* monoclinic ordered Sn0.5Ge0.5SSe (P2/m), nanosheet, 2-layer slab: PBE+D3(BJ) cleavage energy E_cl 0.4 J m⁻²
* (11-20)-oriented trigonal ordered PbS0.5Se0.5 surface (P3m1), film 6.3 angstroms in thickness: optB88-vdW (remark: doubtful: it includes the strain energy of another functional's geometry) surface energy σ 0.6 J m⁻²